HSEsol predicts that Rh7Ag (space group #225) ((001) biaxial strain, ε = -2.4%) has an electronic DOS in a window of about ±0.2 eV centered on the Fermi energy of 0.847 states/eV per atom, a strain energy Es of 20.24 meV per atom and an average of the two in-plane principal stresses (tension taken as positive) of -10.65 GPa.
DFT (PBEsol) gives Mg2Ag3Cd3 (space group #187) (uniaxial strain ∥ [1-100]: +1.6%) an electronic DOS in a window of about ±0.2 eV centered on the Fermi energy of 0.303 states/eV per atom, a strain energy Es of 1.277 meV per atom and a uniaxial stress (tension positive) of 1.449 GPa.
vdW-DF-C09 predicts that Cd3SeTe2 (space group P-3m1) has an electronic DOS in a window of about ±0.2 eV centered on the Fermi energy of 0.393 states/eV per atom.
r2SCAN meta-GGA predicts that Sn2Cd3Se2Te3 (space group #44) has an electronic DOS in a window of about ±0.2 eV centered on the Fermi energy of 0.159 states/eV per atom.
DFT (PBEsol) gives C15b MgCu4Sn (uniaxial strain ∥ [001]: -1.5%) an electronic DOS in a window of about ±0.2 eV centered on the Fermi energy of 0.149 states/eV per atom, a strain energy Es of 1.461 meV per atom and a uniaxial stress (tension positive) of -2.104 GPa.
DFT (PBEsol) predicts that V2Cu5Pd (space group #115) has an electronic DOS in a window of about ±0.2 eV centered on the Fermi energy of 1.061 states/eV per atom.
DFT-LDA predicts that RuCo3 (space group #123) (with the lattice vectors of FeCo3) has an electronic DOS in a window of about ±0.2 eV centered on the Fermi energy of 1.619 states/eV per atom, an electron spin polarization in an energy window around EF of -44.00 % and a largest single-site spin moment (m_max) of 1.568 Bohr magnetons.
r2SCAN meta-GGA predicts that Mn3CoGa4 (space group #123) (with the lattice vectors of Mn3CoAl4) (remark: doubtful) has an electronic DOS in a window of about ±0.2 eV centered on the Fermi energy of 0.510 states/eV per atom, an electron spin polarization in an energy window around EF of -12.83 % and a largest single-site spin moment (m_max) of 3.080 Bohr magnetons.
rev-vdW-DF2 predicts that Ta5VRhSb (space group #25) has an electronic DOS in a window of about ±0.2 eV centered on the Fermi energy of 1.313 states/eV per atom, an electron spin polarization in an energy window around EF of 5.18 % and a largest single-site spin moment (m_max) of 0.352 Bohr magnetons.
OFR2 gives ZrNi6Zn (space group #187) (with the lattice vectors of TiNi6Zn) an electronic DOS in a window of about ±0.2 eV centered on the Fermi energy of 1.095 states/eV per atom.
GFN1-xTB (tight binding) gives Pt2S3 (space group #166) (at a pressure of 4.5 GPa) an electronic DOS in a window of about ±0.2 eV centered on the Fermi energy of 0.273 states/eV per atom.
r2SCAN meta-GGA gives La2Zn5Al3 (space group #115) (remark: doubtful) an electronic DOS in a window of about ±0.2 eV centered on the Fermi energy of 0.366 states/eV per atom.
rev-vdW-DF2+U gives TiBi2ScO6 (space group #146) (with the lattice vectors of TiBi2FeO6) (remark: doubtful: a missing or small moment may come from starting with too little spin, or none) an electronic DOS in a window of about ±0.2 eV centered on the Fermi energy of 0.308 states/eV per atom.
WC predicts that Hf5Mo4 (space group #164) has an electronic DOS in a window of about ±0.2 eV centered on the Fermi energy of 1.160 states/eV per atom.
N12 predicts that VRu3 (space group #139) has an electronic DOS in a window of about ±0.2 eV centered on the Fermi energy of 1.139 states/eV per atom and a Fermi velocity averaged over the Fermi surface of 4.180 10⁵ m/s.
r2SCAN+D3(BJ)+SOC predicts that Si3NbC2N2 (space group #160) has an electronic DOS in a window of about ±0.2 eV centered on the Fermi energy of 0.207 states/eV per atom.